Calculated properties

We ran r2SCAN+U on Sr<sub>7</sub>Mn<sub>4</sub>O<sub>15</sub> (#139) and found that its calculated VBM–CBM gap is 1.11 eV.